FeCoNi2 (P4/mmm), -2% biaxial strain in the (001) plane; DFT (PBEsol); lowest optical phonon at the zone centre (negative if imaginary): 197.7 cm⁻¹
AlCuPt₂ (Pmmm, #47); HISS; computed band gap: 0.00 eV
Al₅As₂Sb₃ (R3̄m, #166), biaxially strained by -1% in the (112̄0) plane; r2SCAN meta-GGA; density of states within about 0.2 eV of the Fermi level: 0.379 states/eV per atom; energy relative to the unstrained cell: 1.497 meV/atom; mean in-plane stress, positive in tension: -1.172 GPa
Al₆P₃AsSb₂ (P3m1, #156), +0.5% axial strain in the [0001] direction; PET-MAD-S 1.6 (machine-learned potential); mean lattice thermal conductivity at 300 K: 25.07 W/(m K); lattice thermal conductivity across the c axis at 300 K: 31.86 W/(m K); lattice thermal conductivity along the c axis at 300 K: 11.48 W/(m K); mean lattice thermal conductivity at 300 K with a single isotope of each element: 25.25 W/(m K)
SrO3 (Aea2), +3% shear strain between [100] and [010]; r2SCAN meta-GGA; mean distance to the nearest neighbour: 1.715 Å; shortest distance from O to its first shell of neighbours: 1.449 Å; longest distance from O to its first shell of neighbours: 1.451 Å
α-IrV, -1% axial strain in the [100] direction; r2SCAN meta-GGA; computed band gap: 0.00 eV
SrLaAuSTe2 (Cmcm); DFT (PBEsol) (remark: without LO-TO splitting); highest zone-center phonon: 240 cm⁻¹
Zn₃S₂Te (I4̄m2, #119); DFT (PBEsol) (remark: doubtful); hole mass (harmonic mean over directions): 0.269 m_e
Al₂Ga₂InAs₅ (I4̄m2, #119); DFT (PBEsol); formation energy: -0.32 eV per atom
In2TiCl6 (C2/m); rVV10; lowest optical phonon at the zone centre (negative if imaginary): 10.93 cm⁻¹
3R-WS₂ (R3m, #160), -1.2% axial strain in the [11̄00] direction; rev-vdW-DF2; energy relative to the unstrained cell: 1.960 meV/atom; uniaxial stress, positive in tension: -2.822 GPa
CuAu7Ag2 (C2); EAM (force field); shear modulus (Hill average): 33.49 GPa; Young's modulus (Hill average): 93.63 GPa; highest zone-centre vibration of the computed cell: 172.8 cm⁻¹; energy of mixing from Au4Ag and Cu4Ag in the Immm structure: -35.80 meV/atom; Poisson's ratio (Hill average): 0.398; longitudinal speed of sound in a polycrystal: 3.428 km/s
RhScLiP (F4̄3m, #216); r2SCAN meta-GGA; electron effective mass: 0.39 electron masses
In2SbSe (P4/mmm), on the lattice of In2SbTe; HSE06 hybrid DFT (remark: without LO-TO splitting); highest zone-center phonon: 134 cm⁻¹
CaSr₅O₆ (C2/m, #12); rigid-ion Morse (force field); shear modulus (Hill average): 44.46 GPa; Young's modulus (Hill average): 112.8 GPa; Poisson's ratio (Hill average): 0.269; longitudinal speed of sound in a polycrystal: 5.388 km/s; transverse speed of sound in a polycrystal: 3.031 km/s; elastic Debye temperature: 395.1 K
Ru₂YLaSi₂ (P4mm, #99); r2SCAN+SOC; volume: 20.4 Å³ per atom